Computed values

According to GGA-PBEsol, Ti-substituted ZrO2 (monoclinic, P21/c) with a Ti cation fraction of 9.38% (relaxed lattice parameters and positions (zero stress), one Zr29Ti3O64 SQS, no configurational averaging) (remark: not checked against measurements) has a mean electronic dielectric constant of 5.48.
According to HSE, tetragonal (P42/nmc) ZrO2:Ni with Ni at a cation-site fraction of 9.38% and compensating V_O at an O-site fraction of 4.69% (relaxed lattice parameters and positions (zero stress), one Zr29Ni3O61 SQS, no configurational averaging) (remark: not checked against measurements; the tetragonal cell is distorted, and is tetragonal only on average) has a mean electronic dielectric constant of 4.65.
At the r²SCAN level, tetragonal (P42/nmc) Hf0.5Zr0.5O2:Sr with Sr at a cation-site fraction of 6.25% and compensating V_O at an O-site fraction of 3.12% (in-plane cell vectors of the polar phase's (111) plane scaled by 0% biaxial strain, own orientation of lowest energy, one special quasi-random Hf15Zr15Sr2O62 cell) (remark: not checked against measurements; the tetragonal cell is distorted, and is tetragonal only on average) shows a mean electronic dielectric constant of 4.78.
According to DFT-LDA, Ti-doped t-HfO2 (P42/nmc, 6.25% Ti on cation sites) (in-plane cell vectors of the polar phase's (001) plane scaled by -2% biaxial strain, own orientation of lowest energy, one special quasi-random Hf30Ti2O64 cell) (remark: not checked against measurements; the tetragonal cell is distorted, and is tetragonal only on average) has a mean electronic dielectric constant of 5.24.
According to DFT-LDA, tetragonal (P42/nmc) ZrO2:Cr with Cr at a cation-site fraction of 6.25% and compensating V_O at an O-site fraction of 1.56% (relaxed lattice parameters and positions (zero stress), one Zr30Cr2O63 SQS, no configurational averaging) (remark: not checked against measurements) has a mean electronic dielectric constant of 5.68.
At the GGA-PBEsol level, polar orthorhombic (Pca21) ZrO2 with Gd on 12.5% of the cation sites, Ti on 6.25% of the cation sites and compensating vacancies on 3.12% of the O sites (stress-free, one quasi-random Zr26Gd4Ti2O62 cell) (remark: not checked against measurements; the polar phase is strongly distorted) shows a mean electronic dielectric constant of 5.44.
According to r2SCAN+rVV10, Ce-doped t-ZrO2 (P42/nmc, 12.5% Ce on cation sites) (in-plane cell vectors of the polar phase's (111) plane scaled by -2% biaxial strain, own orientation of lowest energy, one special quasi-random Zr28Ce4O64 cell) (remark: not checked against measurements) has a mean electronic dielectric constant of 5.34.
According to DFT-LDA, molybdenum-doped tetragonal HfO2 (P42/nmc), 12.5% of cation sites occupied by Mo, with compensating vacancies on 6.25% of cation sites (relaxed lattice parameters and positions (zero stress), one Hf26Mo4O64 SQS, no configurational averaging) (remark: not checked against measurements; the tetragonal cell is distorted, and is tetragonal only on average; the atoms moved further after the cell was relaxed, which leaves some stress) has a mean electronic dielectric constant of 5.53.
According to r²SCAN, tetragonal (P42/nmc) Hf0.5Zr0.5O2 with Fe on 12.5% of the cation sites and compensating vacancies on 3.12% of the O sites (stress-free, one quasi-random Hf14Zr14Fe4O62 cell) (remark: not checked against measurements; the tetragonal cell is distorted, and is tetragonal only on average) has a mean electronic dielectric constant of 5.04.
According to GGA-PBEsol, tetragonal (P42/nmc) ZrO2 with N on 1.56% of the anion sites and F on 1.56% of the anion sites (Zr32O62NF cell at its equilibrium lattice parameters) (remark: not checked against measurements) has a mean electronic dielectric constant of 5.60.
According to GGA-PBEsol, tetragonal (P42/nmc) ZrO2:Gd with Gd at a cation-site fraction of 6.25% and compensating V_O at an O-site fraction of 1.56% (in-plane cell vectors of the polar phase's (111) plane scaled by -2% biaxial strain, own orientation of lowest energy, one special quasi-random Zr30Gd2O63 cell) (remark: not checked against measurements) has a mean electronic dielectric constant of 5.49.
At the r²SCAN level, Ge-substituted Hf0.25Zr0.75O2 (monoclinic, P21/c) with a Ge cation fraction of 3.12% (relaxed lattice parameters and positions (zero stress), one Zr24Hf7GeO64 SQS, no configurational averaging) (remark: not checked against measurements) shows a mean electronic dielectric constant of 4.77.
According to HSE, ZrO2 with the monoclinic P21/c structure, La acceptors on 12.5% of the cation sublattice, O-site vacancies (3.12%) providing charge compensation (relaxed lattice parameters and positions (zero stress), one Zr28La4O62 SQS, no configurational averaging) (remark: not checked against measurements) has a mean electronic dielectric constant of 4.41.
At the DFT-LDA level, monoclinic HfO2 of space group P21/c doped with Nb at a 3.12% cation-site fraction and N at a 1.56% anion-site fraction (relaxed lattice parameters and positions (zero stress), one Hf31NbO63N SQS, no configurational averaging) (remark: not checked against measurements) shows a mean electronic dielectric constant of 5.10.
According to r²SCAN, N-doped tetragonal (P42/nmc) ZrO2 with N on 6.25% of anion sites and charge-compensating O vacancies on 3.12% of O sites (Zr32O58N4 cell at its equilibrium lattice parameters) (remark: not checked against measurements) has a mean electronic dielectric constant of 5.30.
At the r²SCAN level, the tetragonal P42/nmc phase of ZrO2 with Y on 6.25% of the cation sublattice, 1.56% of O sites vacant for charge compensation and a further 3.12% vacant without compensation (relaxed lattice parameters and positions (zero stress), one Zr30Y2O61 SQS, no configurational averaging) (remark: not checked against measurements) shows a mean electronic dielectric constant of 5.42.
At the HSE level, ZrO2 with the monoclinic P21/c structure, Sc acceptors on 12.5% of the cation sublattice, O-site vacancies (3.12%) providing charge compensation (relaxed lattice parameters and positions (zero stress), one Zr28Sc4O62 SQS, no configurational averaging) (remark: not checked against measurements) shows a mean electronic dielectric constant of 4.40.
According to r²SCAN, tetragonal (P42/nmc) Hf0.5Zr0.5O2:La with La at a cation-site fraction of 6.25% and compensating V_O at an O-site fraction of 1.56% (in-plane cell vectors of the polar phase's (111) plane scaled by +3% biaxial strain, own orientation of lowest energy, one special quasi-random Hf15Zr15La2O63 cell) (remark: not checked against measurements; the tetragonal cell is distorted, and is tetragonal only on average) has a mean electronic dielectric constant of 4.82.
At the GGA-PBEsol level, tetragonal (P42/nmc) Hf0.5Zr0.5O2:Ca with Ca at a cation-site fraction of 3.12% and compensating V_O at an O-site fraction of 1.56% (in-plane cell vectors of the polar phase's (111) plane scaled by +2% biaxial strain, own orientation of lowest energy, one special quasi-random Zr16Hf15CaO63 cell) (remark: not checked against measurements; the tetragonal cell is distorted, and is tetragonal only on average) shows a mean electronic dielectric constant of 5.25.
At the r²SCAN level, the tetragonal P42/nmc phase of Hf0.5Zr0.5O2 with La on 6.25% of the cation sublattice, 1.56% of O sites vacant for charge compensation and a further 3.12% vacant without compensation (relaxed lattice parameters and positions (zero stress), one Hf15Zr15La2O61 SQS, no configurational averaging) (remark: not checked against measurements; the tetragonal cell is distorted, and is tetragonal only on average) shows a mean electronic dielectric constant of 5.26.
At the DFT-LDA level, Sn-doped t-ZrO2 (P42/nmc, 37.5% Sn on cation sites) (relaxed lattice parameters and positions (zero stress), one Zr20Sn12O64 SQS, no configurational averaging) (remark: not checked against measurements) shows a mean electronic dielectric constant of 5.29.
At the r²SCAN level, tungsten-doped tetragonal HfO2 (P42/nmc), 12.5% of cation sites occupied by W, with compensating vacancies on 6.25% of cation sites (relaxed lattice parameters and positions (zero stress), one Hf26W4O64 SQS, no configurational averaging) (remark: not checked against measurements; the tetragonal cell is distorted, and is tetragonal only on average) shows a mean electronic dielectric constant of 4.86.
At the r²SCAN level, cation-codoped polar orthorhombic Hf0.5Zr0.5O2 containing La (12.5% of cation sites) and W (6.25% of cation sites) (relaxed lattice parameters and positions (zero stress), one Hf13Zr13La4W2O64 SQS, no configurational averaging) (remark: not checked against measurements) shows a mean electronic dielectric constant of 4.89.
At the GGA-PBEsol level, Ti-doped t-HfO2 (P42/nmc, 12.5% Ti on cation sites) (in-plane cell vectors of the polar phase's (001) plane scaled by -2% biaxial strain, own orientation of lowest energy, one special quasi-random Hf28Ti4O64 cell) (remark: not checked against measurements; the tetragonal cell is distorted, and is tetragonal only on average) shows a mean electronic dielectric constant of 5.31.
At the GGA-PBEsol level, monoclinic (P21/c) ZrO2 with La on 6.25% and Al on 6.25% of cation sites and compensating vacancies on 3.12% of O sites (relaxed lattice parameters and positions (zero stress), one Zr28La2Al2O62 SQS, no configurational averaging) (remark: not checked against measurements) shows a mean electronic dielectric constant of 5.15.
At the DFT-LDA level, tetragonal (P42/nmc) Hf0.5Zr0.5O2:Gd with Gd at a cation-site fraction of 12.5% and compensating V_O at an O-site fraction of 3.12% (in-plane cell vectors of the polar phase's (111) plane scaled by +2% biaxial strain, own orientation of lowest energy, one special quasi-random Hf14Zr14Gd4O62 cell) (remark: not checked against measurements; the tetragonal cell is distorted, and is tetragonal only on average) shows a mean electronic dielectric constant of 5.21.
According to r2SCAN+rVV10, HfO2 with the monoclinic P21/c structure, Ba acceptors on 9.38% of the cation sublattice, O-site vacancies (4.69%) providing charge compensation (relaxed lattice parameters and positions (zero stress), one Hf29Ba3O61 SQS, no configurational averaging) (remark: not checked against measurements) has a mean electronic dielectric constant of 4.52.
According to r²SCAN, Sn-substituted HfO2 (monoclinic, P21/c) with a Sn cation fraction of 12.5% (relaxed lattice parameters and positions (zero stress), one Hf28Sn4O64 SQS, no configurational averaging) (remark: not checked against measurements) has a mean electronic dielectric constant of 4.53.
According to GGA-PBEsol, monoclinic (P21/c) ZrO2 with Al on 12.5% of the cation sites, Ti on 6.25% of the cation sites and compensating vacancies on 3.12% of the O sites (stress-free, one quasi-random Zr26Al4Ti2O62 cell) (remark: not checked against measurements) has a mean electronic dielectric constant of 5.08.
At the GGA-PBEsol level, tetragonal HfO2 in P42/nmc with Gd at 6.25% and Ce at 3.12% of the cation sites and O vacancies at 1.56% of the O sites for charge neutrality (relaxed lattice parameters and positions (zero stress), one Hf29Gd2CeO63 SQS, no configurational averaging) (remark: not checked against measurements; the tetragonal cell is distorted, and is tetragonal only on average; the cell is held, and may deform if free) shows a mean electronic dielectric constant of 5.21.
At the HSE level, monoclinic (P21/c) ZrO2 with La on 6.25% of the cation sites and compensating vacancies on 1.56% of the O sites, with the dopants filling adjacent cation planes in turn, normal to the polar phase's b axis (stress-free, Zr30La2O63 cell) (remark: not checked against measurements) shows a mean electronic dielectric constant of 4.48.
According to GGA-PBEsol, Si-doped t-Hf0.5Zr0.5O2 (P42/nmc, 6.25% Si on cation sites) (in-plane cell vectors of the polar phase's (111) plane scaled by +1% biaxial strain, own orientation of lowest energy, one special quasi-random Hf15Zr15Si2O64 cell) (remark: not checked against measurements; the tetragonal cell is distorted, and is tetragonal only on average) has a mean electronic dielectric constant of 5.20.